First-principles data

| Crystal | Space group | Theory | Result | experimental value |
|---|---|---|---|---|
| CaYAlO4 (calcium yttrium aluminate) | I4mm | r2SCAN, of the electrons alone, at long wavelengths | refractive index 1.953; birefringence 0.032 | CaYAlO4 (I4/mmm): refractive index = 1.9077 (at 589 nm, middle principal value) |
| ScAl7 | Fm-3m | DFT-PBEsol | logarithmic mean energy of the phonons that couple 22.6 meV; London penetration depth without defects 34 nm; coherence length without defects 274 nm; spread of the superconducting gap over the Fermi surface 32 %; product of λ and the phonons' mean square energy 382 meV² | - |